DFT results

| compound | case | functional | remark | energy change on reactant adsorption (adsorbed minus separated) [eV] | reaction energy from separated reactants to separated products [eV] | reaction energy from isolated reactants to adsorbed products (before desorption) [eV] | volatile by-product desorption energy [eV] |
|---|---|---|---|---|---|---|---|
| α-cristobalite SiO2(101) with 4.9 single silanols per nm² | reaction O-H* + SiH3(NiPr2) → O-SiH2(NiPr2)* + H2 (first ligand exchange), 1.63 nm² cell | HSE06-D3(BJ)//r2SCAN+rVV10 with a ωB97M-V cluster correction | not checked against measurements | -0.88 | -1.53 | -1.61 | 0.08 |